Computed values

Crystal & Symmetry & Case & Method & Result \\
\hline
GeInSbTe$_4$ & - & 2D sheet & DFT (PBE) & mean distance to the nearest neighbour 2.967 Å; height between the outermost atoms 10.62 Å; lattice constant a 4.285 Å; mean distance from the In site to its 6 nearest neighbours 3.042 Å \\
CaLaAlO4 & I4mm & - & DFT (r2SCAN) & calculated band gap 3.5 eV \\